Calculated properties

Task: estimate the HSE06@PBE result for the (10-10) surface of 4H-SiC (P63mc) (5.4 Å film, hydrogen-capped).
Answer: ionization energy 5.72 eV

Task: estimate the optB88-vdW result for a sheet of WMo2S6 (Cm) (1 layer).
Answer: ionization energy 6.06 eV

Task: estimate the PET-OMat-S (machine-learned potential) result for aluminum-site gallium (Ga(Al)) (site 1 of 4) in Ti2NbAl9 (C2/m, monoclinic) (1 in 18).
Answer: substitution energy 0.01 eV

Task: estimate the MEAM (force field) result for Co3Ni (P4/mmm, tetragonal).
Answer: shear modulus (Hill average) 87.86 GPa, Young's modulus (Hill average) 229.8 GPa, elastic constant C11 331.8 GPa, elastic constant C12 107.4 GPa, elastic constant C13 157.6 GPa and elastic constant C33 283.6 GPa

Task: estimate the r2SCAN result for VMoN2 (P-3m1, trigonal).
Answer: density of states within about 0.4 eV of the Fermi level 0.455 states/eV per atom

Q: What does PET-OMAD-S (machine-learned potential) give for the (100) surface of Ga3Al2AsSb4 (Imm2) (8.6 Å film)?
A: The surface energy is 0.57 J/m2.

Q: What does PET-OMAD-S (machine-learned potential) give for a neutral germanium vacancy (V(Ge)) (site 3 of 7) in PbGe7 (P3m1, trigonal) (32-atom cell, Pb-rich)?
A: The defect formation energy is 0.07 eV.

Q: What does PET-OMAD-S (machine-learned potential) give for AgHf2N3 (R-3m, rhombohedral)?
A: The shear modulus (Hill average) is 80.31 GPa, the Young's modulus (Hill average) is 210.7 GPa, the elastic constant C11 is 316.4 GPa, the elastic constant C12 is 131.4 GPa, the elastic constant C13 is 104.3 GPa and the elastic constant C33 is 366.8 GPa.

Q: What does PBEsol give for titanium-site lead (Pb(Ti)) (next to 6 C) in Ti2CN (R-3m, rhombohedral) (25% Pb)?
A: The density of states within about 0.4 eV of the Fermi level is 0.187 states/eV per atom.

Task: estimate the PBE result for GaAl5PAs5 (Pm, monoclinic).
Answer: lattice constant a 6.976 Å, lattice constant b 4.029 Å and lattice constant c 9.864 Å

Task: estimate the rev-vdW-DF2 result for a (110)-oriented surface of CoRuGeSi (P4mm, tetragonal) (8.8 Å film) (remark: doubtful: it includes the strain energy of another functional's geometry).
Answer: surface energy 1.39 J/m2

Task: estimate the PBE result for a (100)-oriented surface of ScTaB2 (Pmn2_1, orthorhombic) (4.7 Å film) (remark: doubtful: it includes the strain energy of another functional's geometry).
Answer: surface energy 2.67 J/m2

Q: What does RPBE+D3 give for the (010) surface of CaCdZn (Ima2) (16.0 Å film)?
A: The density of states within about 0.2 eV of the Fermi level is 0.595 states/eV per atom.

Q: What does rev-vdW-DF2 give for the (100) surface of Cu2GeTe3 (Imm2) (6.4 Å film)?
A: The work function is 5.03 eV.

Q: What does r2SCAN+rVV10 give for the (0001) surface of rhombohedral Bi (R-3m) (15.5 Å film)?
A: The density of states within about 0.2 eV of the Fermi level is 0.098 states/eV per atom.

Task: estimate the r2SCAN result for a neutral P vacancy in In2PAs (P-4m2) (32-atom cell).
Answer: mean outward shift of the defect site's first shell of neighbours -0.224 Å and largest shift of a host atom 0.246 Å